DFT results

PET-OMAD-S (machine-learned potential) run on ordered Cd0.2Hg0.2Zn0.6S [R3m, no. 160] (remark: without LO-TO splitting) finished: top zone-centre optical mode = 333 1/cm
PBEsol run on IrNiGeSi [Pmc21, no. 26] (remark: without LO-TO splitting) finished: top zone-centre optical mode = 388 1/cm
PET-OMat-S (machine-learned potential) run on NiCo2Ge2 [P3m1, no. 156] (remark: without LO-TO splitting) finished: top zone-centre optical mode = 337 1/cm
SevenNet-l3i5+D3(BJ) (machine-learned potential) run on Mg2HgZnSe4 [Cm] (remark: without LO-TO splitting) finished: top zone-centre optical mode = 288 1/cm
MACE-MPA-0 (machine-learned potential) run on PbRuO4 [P-421m, no. 113] (remark: without LO-TO splitting) finished: top zone-centre optical mode = 573 1/cm
PET-MAD-S 1.6 (machine-learned potential) run on KGaF4 [I-4m2] (remark: without LO-TO splitting) finished: top zone-centre optical mode = 626 1/cm
PET-MAD-S 1.6 (machine-learned potential) run on ordered Ga0.4Al0.6P0.2As0.8 [I-4m2, no. 119] (remark: without LO-TO splitting) finished: top zone-centre optical mode = 432 1/cm
MACE-MPA-0 (machine-learned potential) run on WTiSi2 [Imm2, no. 44] (remark: without LO-TO splitting) finished: top zone-centre optical mode = 281 1/cm
SevenNet-l3i5 (machine-learned potential) run on NbVO5 [Pmn21, no. 31] (remark: without LO-TO splitting) finished: top zone-centre optical mode = 946 1/cm
PBEsol run on Ag3Br2I [I4/mmm, no. 139] (remark: without LO-TO splitting) finished: top zone-centre optical mode = 127 1/cm
SevenNet-l3i5 (machine-learned potential) run on scandium aluminate (ScAlO3) [C2/m, no. 12] (remark: without LO-TO splitting) finished: top zone-centre optical mode = 754 1/cm
PBEsol run on FeAs4 [C2/c, no. 15] (remark: without LO-TO splitting) finished: top zone-centre optical mode = 322 1/cm
Stillinger-Weber (force field) run on ordered Cd0.4Hg0.6Se0.4Te0.6 [Cm, no. 8] (remark: without LO-TO splitting) finished: top zone-centre optical mode = 234 1/cm
PBE+D3(BJ) run on ordered InSe0.75S0.25 [Cm, no. 8] (remark: without LO-TO splitting) finished: top zone-centre optical mode = 270 1/cm
SevenNet-l3i5 (machine-learned potential) run on CoPtCu [P3m1] (remark: without LO-TO splitting) finished: top zone-centre optical mode = 299 1/cm
PBEsol run on SnGeSeTe [R3m] (remark: without LO-TO splitting) finished: top zone-centre optical mode = 165 1/cm
MACE-MPA-0 (machine-learned potential) run on GeSi2C2Sn [P3m1] (remark: without LO-TO splitting) finished: top zone-centre optical mode = 726 1/cm
PET-OMat-S (machine-learned potential) run on Hf2RuNi [P4/mmm] (remark: without LO-TO splitting) finished: top zone-centre optical mode = 179 1/cm
EAM (force field) run on Ni2Ag3 [C2/m, no. 12] (remark: without LO-TO splitting) finished: top zone-centre optical mode = 228 1/cm
PET-OMAD-S (machine-learned potential) run on Ga4C3 [R-3m, no. 166] (remark: without LO-TO splitting) finished: top zone-centre optical mode = 663 1/cm
LDA run on SnGeSiN4 [P21/m, no. 11] (remark: without LO-TO splitting) finished: top zone-centre optical mode = 978 1/cm
rev-vdW-DF2 run on FeCoTe2 [P-4m2, no. 115] (remark: without LO-TO splitting) finished: top zone-centre optical mode = 290 1/cm
PET-OMAD-S (machine-learned potential) run on Sn2GeSeTe2 [P3m1, no. 156] (remark: without LO-TO splitting) finished: top zone-centre optical mode = 152 1/cm
MACE-MPA-0 (machine-learned potential) run on CdAl2 [Immm, no. 71] (remark: doubtful: it relaxed to a cell whose proportions differ from the given one's by over 8%; without LO-TO splitting) finished: top zone-centre optical mode = 228 1/cm